Calculated properties

[TASK] WFeB2 (space group Pnma, no. 62), +2% uniaxial strain along [001]: N(E) within ~0.4 eV of EF = 0.441 states/eV per atom
[DFT-r2SCAN] Cu3AgO4 (space group P2, no. 3) (remark: doubtful: the average over energy may be far from the value at the Fermi level itself, and can even change the other way): N(E) within ~0.4 eV of EF = 0.523 states/eV per atom